Calculated properties

- AlCl₃ (space group C2/m), biaxial ε∥ = -0.75%, (001) plane: HSE06@PBE calculated Eg 6.60 eV
- BaSrNCl (space group R3m), in the BaSrNBr lattice: GGA-PBE frequency of the lowest Γ-point optical mode (negative values denote imaginary frequencies) 68.26 1/cm
- W2MoGe3Si3 (space group I4mm): GGA-PBEsol cell volume per atom 14.1 Å³/atom
- GeGa₂Te₄ (space group I4̄m2), in the GeSb₂Te₄ lattice: GGA-PBEsol mean NN distance 2.865 Å, mean Ga-site bond distance (CN = 6) 2.955 Å
- NaLaPb₂O₆ (space group P4/mmm): GGA-PBEsol (remark: doubtful) density of states within about 0.2 eV of the Fermi energy 0.054 states/eV per atom
- Mg2Br3I (space group P3m1), at 1 GPa: PBE+D3(BJ) calculated Eg 3.06 eV
- AuCuSn₈ (space group C222), biaxial ε∥ = +1%, (001) plane: rSCAN density of states within about 0.2 eV of the Fermi energy 0.426 states/eV per atom
- zincblende GaBi: PBE+D3(BJ) density of states within about 0.2 eV of the Fermi energy 0.102 states/eV per atom
- C15 HfZn₂: GGA-PBEsol formation energy per atom -0.24 eV atom⁻¹
- B₃PAsSb (space group P3m1): GGA-PBE elastic stiffness constant C13 37.53 GPa, elastic stiffness constant C33 313.4 GPa, elastic stiffness constant C44 101.5 GPa, Poisson's ratio (Voigt–Reuss–Hill average) 0.155, empirical Vickers hardness estimate 16.87 GPa, longitudinal wave speed cL in a polycrystal 7.466 km/s
- NaBr₂F (space group P4/mmm): PBEsol0 calculated Eg 2.22 eV
- KTlI2 (space group P-3m1): PET-MAD-S 1.6 (machine-learned potential) K0 13 GPa
- WTiO₄ (space group Cmmm), biaxial ε∥ = -1%, (010) plane: GGA-PBEsol total DOS at the Fermi energy 0.606 states/eV per atom
- GdLaPt₄ (space group F4̄3m): GGA-PBEsol formation energy per atom -1.09 eV atom⁻¹
- Cs₆Cr₂O₇ (space group P2₁/c): r²SCAN largest atomic spin magnetic moment 1.800 μB
- ZrNbHf₂Si₄ (space group Pmmm): PET-OMat-S (machine-learned potential) (remark: without LO-TO splitting) highest phonon wavenumber at q = 0 (without LO–TO splitting) 359 1/cm
- trirutile-type MgTa₂O₆: WC hole effective mass (harmonic mean over directions) 1.966 m_0
- ordered Ge₁.₅Sn₁.₅N₄ (space group R3): PET-OMat-S (machine-learned potential) cell volume per atom 13.6 Å³/atom
- NbZrWN₃ (space group I4mm): GGA-PBEsol (remark: doubtful: it includes the strain energy of another functional's geometry) formation energy per atom -1.22 eV atom⁻¹
- K₂WBr₃I₃ (space group R3m): GGA-PBE cell volume per atom 38.1 Å³/atom
- HfGeSi₂Se₈ (space group P3m1): MACE-MPA-0 (machine-learned potential) cell volume per atom 52.0 Å³/atom
- WRu2Co (space group P4/mmm): r²SCAN density of states within about 0.2 eV of the Fermi energy 0.786 states/eV per atom, Fermi velocity averaged over the Fermi surface 4.092 10⁵ m/s, Hill-averaged shear modulus GH 169.1 GPa, Young's modulus E in the Hill approximation 430.2 GPa, elastic stiffness constant C11 473.3 GPa, elastic stiffness constant C12 207.4 GPa
- ordered Sn₀.₃₇₅Si₀.₆₂₅ (space group Amm2): PBE0 (remark: doubtful: the step to a band edge, which was taken from another method's bands, may not hold here) calculated Eg 0.39 eV
- Au₅Sb (space group R32): PBE+D3(BJ) density of states within about 0.2 eV of the Fermi energy 0.289 states/eV per atom
- AlAs: HSE06@PBE calculated Eg 2.10 eV; vs experimental value: band gap = 2.2 eV (zinc blende, 300 K)
- ZrTe₂ (space group P3̄m1), biaxial ε∥ = -2%, (0001) plane: DFT-LDA (remark: without LO-TO splitting) highest phonon wavenumber at q = 0 (without LO–TO splitting) 230 1/cm
- AgGa4 (space group Ccce): r²SCAN formation energy per atom 0.09 eV atom⁻¹
- Cd₂MnFeF₁₀ (space group P2₁/c): PBE+U largest atomic spin magnetic moment 4.420 μB
- beta-Si₃N₄ (space group P6₃/m), initial space group P63/m: non-SCC DFTB (tight binding) energy per atom referenced to the P31c structure -2.90 meV atom⁻¹
- RuCuAl₂ (space group P4/mmm): GGA-PBEsol elastic stiffness constant C13 125.4 GPa, elastic stiffness constant C33 250.5 GPa, elastic stiffness constant C44 108.8 GPa, Poisson's ratio (Voigt–Reuss–Hill average) 0.274, longitudinal wave speed cL in a polycrystal 6.486 km/s, transverse elastic wave velocity in the polycrystal 3.617 km/s
- CdAl (space group Fd3̄m): PET-MAD-S 1.6 (machine-learned potential) elastic stiffness constant C11 52.22 GPa, elastic stiffness constant C12 78.48 GPa, elastic stiffness constant C44 7.21 GPa
- CrSe₂, freestanding sheet, uniaxial ΔL/L0 = +4% along the in-plane direction orthogonal to a shortest lattice vector: GGA-PBE mean NN distance 2.488 Å, z_max − z_min of the atomic positions 2.942 Å, minimum distance from Se to its nearest neighbors 2.488 Å, longest Se bond length in the first coordination shell 2.521 Å, in-plane lateral strain -1.463 %